Pb6S3SeTe2 [C2/m, No. 12], uniaxial strain ∥ [100]: +1.6%, transverse dimensions constant by PET-OMAD-S (machine-learned potential) -> energy difference ΔE with respect to the unstrained lattice 1.450 meV/atom, applied uniaxial stress (σ > 0 for tension) 1.010 GPa
MgO6Si2Zn [Cm, No. 8], +1% uniaxial deformation along [010] by PET-OMat-S (machine-learned potential) -> energy difference ΔE with respect to the unstrained lattice 1.028 meV/atom, applied uniaxial stress (σ > 0 for tension) 3.005 GPa
Mg3ZnO4 [Pm-3m], +2.25% shear strain between [001] and [110] by GGA-PBE -> energy difference ΔE with respect to the unstrained lattice 1.983 meV/atom, shear stress σ_s 2.838 GPa
CoFeNi2 [Pmmm, No. 47], (001)-plane biaxial strain: -3% by SevenNet-l3i5 (machine-learned potential) -> energy difference ΔE with respect to the unstrained lattice 24.39 meV/atom, ⟨σ_∥⟩ (tension positive) -12.20 GPa
CdMgO4Zn2 [Pm, No. 6], +2.4% uniaxial deformation along [010] by GGA-PBE -> energy difference ΔE with respect to the unstrained lattice 2.232 meV/atom, applied uniaxial stress (σ > 0 for tension) 2.370 GPa
HfO4Ti [Pmmm, No. 47], (001)-plane biaxial strain: -2% by PET-MAD-S 1.6 (machine-learned potential) -> energy difference ΔE with respect to the unstrained lattice 18.04 meV/atom, ⟨σ_∥⟩ (tension positive) -13.07 GPa
HfMn2 [P63/mmc, No. 194], +2% (11-20) biaxial strain, out-of-plane dimension fixed by PET-MAD-S 1.6 (machine-learned potential) -> energy difference ΔE with respect to the unstrained lattice 11.47 meV/atom, ⟨σ_∥⟩ (tension positive) 6.609 GPa
zinc-blende HgSe [F-43m], +2.4% biaxial strain in the (111) plane, other dimensions held by PET-MAD-S 1.6 (machine-learned potential) -> energy difference ΔE with respect to the unstrained lattice 10.85 meV/atom, ⟨σ_∥⟩ (tension positive) 2.324 GPa
ZrGeSi4N8 [Pm], -1.2% biaxial strain in the (001) plane by MACE-MPA-0 (machine-learned potential) -> energy difference ΔE with respect to the unstrained lattice 3.188 meV/atom, ⟨σ_∥⟩ (tension positive) -3.644 GPa
Fe3Ni3Pt [R3m, No. 160], (0001)-plane biaxial strain: -1.2% by EAM (force field) -> energy difference ΔE with respect to the unstrained lattice 3.448 meV/atom, ⟨σ_∥⟩ (tension positive) -4.067 GPa
Mo2N6Nb3Zr [P3m1, No. 156], +2.4% (0001) biaxial strain, out-of-plane dimension fixed by PET-OMAD-S (machine-learned potential) -> energy difference ΔE with respect to the unstrained lattice 23.90 meV/atom, ⟨σ_∥⟩ (tension positive) 14.30 GPa
AlCuNiRu [P4mm, No. 99], -2% uniaxial deformation along [001] by SevenNet-0 (machine-learned potential) (remark: doubtful: it relaxed to a cell whose proportions differ from the given one's by over 8%) -> energy difference ΔE with respect to the unstrained lattice 0.781 meV/atom, applied uniaxial stress (σ > 0 for tension) -0.890 GPa
Co2RuSi6 [P-3m1, No. 164], (11-20)-plane biaxial strain: +1% by GGA-PBEsol (remark: doubtful) -> energy difference ΔE with respect to the unstrained lattice 2.142 meV/atom
Sb2Te3 [R-3m, No. 166], -0.75% uniaxial deformation along [11-20] by PET-OMAD-S+D3(BJ) (machine-learned potential) -> energy difference ΔE with respect to the unstrained lattice 0.181 meV/atom, applied uniaxial stress (σ > 0 for tension) -0.259 GPa
Ge3Sn [P3m1, No. 156], uniaxial strain ∥ [0001]: +2.4%, transverse dimensions constant by PET-OMAD-S (machine-learned potential) -> energy difference ΔE with respect to the unstrained lattice 4.903 meV/atom, applied uniaxial stress (σ > 0 for tension) 2.491 GPa
Sn2GeSi [P-4m2], -0.5% biaxial strain in the (001) plane by PET-OMat-S (machine-learned potential) -> energy difference ΔE with respect to the unstrained lattice 0.374 meV/atom, ⟨σ_∥⟩ (tension positive) -0.416 GPa
chalcopyrite MgP2Si [I-42d, No. 122], +3% (001) biaxial strain, out-of-plane dimension fixed by PET-OMAD-S (machine-learned potential) -> energy difference ΔE with respect to the unstrained lattice 18.89 meV/atom, ⟨σ_∥⟩ (tension positive) 4.568 GPa
GeNi3Pd3Si2 [P-6, No. 174], (0001)-plane biaxial strain: -2% by SevenNet-0 (machine-learned potential) -> energy difference ΔE with respect to the unstrained lattice 5.496 meV/atom, ⟨σ_∥⟩ (tension positive) -3.585 GPa
chalcopyrite AgAlTe2, uniaxial strain ∥ [100]: +3%, transverse dimensions constant by LDA -> energy difference ΔE with respect to the unstrained lattice 5.712 meV/atom, applied uniaxial stress (σ > 0 for tension) 2.073 GPa
Al2N6Sc3Y [C2, No. 5], (001)-plane biaxial strain: +2% by MACE-MPA-0 (machine-learned potential) -> energy difference ΔE with respect to the unstrained lattice 12.14 meV/atom, ⟨σ_∥⟩ (tension positive) 8.404 GPa
Cu4Pt [R-3m, No. 166], (0001)-plane biaxial strain: +0.5% by SevenNet-l3i5 (machine-learned potential) -> energy difference ΔE with respect to the unstrained lattice 0.645 meV/atom, ⟨σ_∥⟩ (tension positive) 1.583 GPa
C3Si2 [I-4m2, No. 119], shear strain of +3.6% between the [110] and [001] directions by PET-OMAD-S (machine-learned potential) -> energy difference ΔE with respect to the unstrained lattice 8.691 meV/atom, shear stress σ_s 8.177 GPa
SnGe3S4 [C2/m], -3% biaxial strain in the (001) plane, other dimensions held by PET-OMat-S (machine-learned potential) -> energy difference ΔE with respect to the unstrained lattice 17.91 meV/atom, ⟨σ_∥⟩ (tension positive) -4.886 GPa
calcite-type CCdO3, +4.5% (0001) biaxial strain, out-of-plane dimension fixed by CHGNet 0.3.0 (machine-learned potential) -> energy difference ΔE with respect to the unstrained lattice 28.41 meV/atom, ⟨σ_∥⟩ (tension positive) 7.772 GPa
L12 AgPt3 [Pm-3m], -4.5% uniaxial strain along [001], other dimensions held by PET-OMat-S (machine-learned potential) -> energy difference ΔE with respect to the unstrained lattice 25.67 meV/atom, applied uniaxial stress (σ > 0 for tension) -12.19 GPa
CuInO3 [R3m], -2.4% uniaxial strain along [0001] by SevenNet-l3i5 (machine-learned potential) -> energy difference ΔE with respect to the unstrained lattice 3.497 meV/atom, applied uniaxial stress (σ > 0 for tension) -3.970 GPa
GaIn2P2Sb [P3m1, No. 156], shear strain of +3% between the [0001] and [11-20] directions by GGA-PBEsol -> energy difference ΔE with respect to the unstrained lattice 1.876 meV/atom, shear stress σ_s 0.755 GPa
InN2Sc [P3m1, No. 156], (0001)-plane biaxial strain: -0.75% by GGA-PBE -> energy difference ΔE with respect to the unstrained lattice 1.146 meV/atom, ⟨σ_∥⟩ (tension positive) -1.608 GPa
Sc4Al3N7 [Immm], -2.4% biaxial strain in the (001) plane by GGA-PBEsol -> energy difference ΔE with respect to the unstrained lattice 20.00 meV/atom, ⟨σ_∥⟩ (tension positive) -13.64 GPa
RuSiTa [Ima2, No. 46], (001)-plane biaxial strain: +2% by SevenNet-0 (machine-learned potential) -> energy difference ΔE with respect to the unstrained lattice 7.138 meV/atom, ⟨σ_∥⟩ (tension positive) 2.850 GPa
Ge2SSe3Sn2 [R-3m, No. 166], (0001)-plane biaxial strain: +1.6% by GGA-PBE -> energy difference ΔE with respect to the unstrained lattice 3.439 meV/atom, ⟨σ_∥⟩ (tension positive) 1.373 GPa
ZnGeN2 [R3m], -0.8% biaxial strain in the (0001) plane by PET-MAD-S 1.6 (machine-learned potential) -> energy difference ΔE with respect to the unstrained lattice 1.768 meV/atom, ⟨σ_∥⟩ (tension positive) -3.123 GPa